Simulation summary

Formula	Case	Method	Remark	Result
single hydrogen atom at an oxygen vacancy site in amorphous In-W-Zn oxide, cation ratio In:W:Zn = 3:1:2	q = +1, H–In = 1.75 Å, nearest O at 2.61 Å from H	r2SCAN	a learned potential made the glass; this method's wavenumbers just missed their lab check	highest harmonic wavenumber of H 1648 cm-1; Bader charge of H -0.39 e
periclase (MgO)	defect pair of sodium incorporated on the magnesium sublattice and lithium incorporated on the magnesium sublattice, energetically preferred configuration in each charge state	DD-r²SCAN	the pair may not be bound; not checked against measurements	relaxation volume (charge -2, Fermi level at the valence band top) 7.3 Å³; relaxation volume (charge -2, Fermi level at the conduction band bottom) -13.5 Å³; slope of the formation energy with tensile biaxial strain in the (001) plane (charge -2, Fermi level at the valence band top, minimum over orientations) -121 meV/%; slope of the formation energy with tensile biaxial strain in the (001) plane (charge -2, Fermi level at the valence band top, maximum over orientations) -112 meV/%; slope of the formation energy with tensile strain under uniaxial stress along [110] (charge -2, Fermi level at the valence band top, minimum over orientations) -61 meV/%; slope of the formation energy with tensile strain under uniaxial stress along [110] (charge -2, Fermi level at the valence band top, maximum over orientations) -52 meV/%